Calculated properties

AlCu2Ti (P4/mmm) / EAM (force field) (remark: doubtful: it relaxed to a cell whose proportions differ from the given one's by over 8%) / elastic constant C44: 57.26 GPa / Poisson's ratio (Hill average): 0.334 / longitudinal speed of sound in a polycrystal: 4.456 km/s / transverse speed of sound in a polycrystal: 2.226 km/s / elastic Debye temperature: 303.8 K
PtCo2W (P4/mmm) / DFT (r2SCAN) (remark: doubtful: a missing or small moment may come from starting with too little spin, or none) / elastic constant C44: 191.8 GPa
Nb4Si2BC (P312) / MACE-MPA-0 (machine-learned potential) / elastic constant C44: 128.6 GPa / Poisson's ratio (Hill average): 0.273 / longitudinal speed of sound in a polycrystal: 6.300 km/s / transverse speed of sound in a polycrystal: 3.519 km/s / elastic Debye temperature: 481.0 K
Fe4CoMn3 (P4/mmm) / PET-OMat-S (machine-learned potential) / elastic constant C44: 129.4 GPa / Poisson's ratio (Hill average): 0.170 / longitudinal speed of sound in a polycrystal: 5.096 km/s / transverse speed of sound in a polycrystal: 3.215 km/s / elastic Debye temperature: 472.9 K
WMoSi4C6 (P3m1) / SevenNet-0 (machine-learned potential) / elastic constant C44: 53.82 GPa / Poisson's ratio (Hill average): 0.354 / longitudinal speed of sound in a polycrystal: 7.329 km/s / transverse speed of sound in a polycrystal: 3.480 km/s / elastic Debye temperature: 521.0 K
SbB4N5 (I-4) / SevenNet-l3i5 (machine-learned potential) (remark: doubtful: the cell is unstable against strain in DFT) / elastic constant C44: 183.1 GPa / Poisson's ratio (Hill average): 0.296 / longitudinal speed of sound in a polycrystal: 10.22 km/s / transverse speed of sound in a polycrystal: 5.503 km/s / elastic Debye temperature: 936.0 K
SrAg2S2 (P-3m1) / PET-OMAD-S (machine-learned potential) / elastic constant C44: 22.17 GPa / Poisson's ratio (Hill average): 0.328 / longitudinal speed of sound in a polycrystal: 4.089 km/s / transverse speed of sound in a polycrystal: 2.070 km/s / elastic Debye temperature: 249.4 K
CoNiPd2 (P-6m2) / MACE-MPA-0 (machine-learned potential) / elastic constant C44: 58.55 GPa / Poisson's ratio (Hill average): 0.319 / longitudinal speed of sound in a polycrystal: 5.042 km/s / transverse speed of sound in a polycrystal: 2.600 km/s / elastic Debye temperature: 364.7 K
YCu3B2 (P6/mmm) / SevenNet-0 (machine-learned potential) / elastic constant C44: 78.15 GPa / Poisson's ratio (Hill average): 0.336 / longitudinal speed of sound in a polycrystal: 6.451 km/s / transverse speed of sound in a polycrystal: 3.205 km/s / elastic Debye temperature: 463.3 K
AlCdAg6 (P4/mmm) / PET-OMat-S (machine-learned potential) / elastic constant C44: 38.44 GPa / Poisson's ratio (Hill average): 0.383
TiV2CrC4 (R3m) / SevenNet-l3i5 (machine-learned potential) / elastic constant C44: 129.3 GPa / Poisson's ratio (Hill average): 0.337 / longitudinal speed of sound in a polycrystal: 9.416 km/s / transverse speed of sound in a polycrystal: 4.667 km/s / elastic Debye temperature: 746.5 K
MgNa2H4 (I4/mmm) / PET-OMat-S (machine-learned potential) / elastic constant C44: 23.62 GPa / Poisson's ratio (Hill average): 0.215 / longitudinal speed of sound in a polycrystal: 6.511 km/s / transverse speed of sound in a polycrystal: 3.925 km/s / elastic Debye temperature: 556.3 K
CuIrSc2 (Fm-3m) / DFT (PBEsol) / elastic constant C44: 65.42 GPa / Poisson's ratio (Hill average): 0.342 / longitudinal speed of sound in a polycrystal: 4.806 km/s / transverse speed of sound in a polycrystal: 2.355 km/s / elastic Debye temperature: 310.3 K
CuFe3 (Pm-3m) / BEEF-vdW (remark: doubtful) / elastic constant C44: 80.53 GPa / Poisson's ratio (Hill average): 0.397 / longitudinal speed of sound in a polycrystal: 4.875 km/s / transverse speed of sound in a polycrystal: 2.017 km/s / elastic Debye temperature: 296.7 K
MoWN2 (P-6m2) / PET-OMat-S (machine-learned potential) / elastic constant C44: 87.74 GPa / Poisson's ratio (Hill average): 0.336 / longitudinal speed of sound in a polycrystal: 6.520 km/s / transverse speed of sound in a polycrystal: 3.244 km/s / elastic Debye temperature: 498.5 K
CrZnRbF6 (P312) / PET-OMat-S (machine-learned potential) / elastic constant C44: 12.14 GPa / Poisson's ratio (Hill average): 0.319 / longitudinal speed of sound in a polycrystal: 3.960 km/s / transverse speed of sound in a polycrystal: 2.042 km/s / elastic Debye temperature: 263.3 K